Calculated properties

formula & symmetry & functional & result \\
\hline
monoclinic CdVBr4 & C2/m & r2SCAN+U+rVV10 & hole density of states mass 10 m_e; effective density of valence states at 300 K 8.5e+20 per cm³; distance to the next valence band of its spin 0.03 eV \\
monoclinic C24H30CdN4O10S2 & C2 & r2SCAN+rVV10 & hole density of states mass 12 m_e; effective density of valence states at 300 K 1.1e+21 per cm³; distance to the next valence band 0.03 eV \\
monoclinic C8H6AgN3 & P21/c & r2SCAN+rVV10 & hole density of states mass 2.1 m_e; effective density of valence states at 300 K 7.7e+19 per cm³; distance to the next valence band 0.00 eV \\
Cs2ThBr8 & C2/m & r2SCAN+rVV10 & hole density of states mass 4.7 m_e; effective density of valence states at 300 K 2.6e+20 per cm³; distance to the next valence band 0.45 eV \\
orthorhombic OsOCl2 & Immm & r2SCAN+rVV10 & hole density of states mass 4.8 m_e; effective density of valence states at 300 K 2.6e+20 per cm³; distance to the next valence band of its spin 0.00 eV \\
VTe3 & P21/c & r2SCAN+rVV10 & hole density of states mass 7.1 m_e; effective density of valence states at 300 K 4.7e+20 per cm³; distance to the next valence band of its spin 0.00 eV \\
monoclinic Tl3GeF7 & Cm & r2SCAN+rVV10 & hole density of states mass 3.7 m_e; effective density of valence states at 300 K 1.8e+20 per cm³; distance to the next valence band 0.35 eV \\
monoclinic C5H3AgN6 & P21/c & r2SCAN+rVV10 & hole density of states mass 2.6 m_e; effective density of valence states at 300 K 1.1e+20 per cm³; distance to the next valence band 0.00 eV \\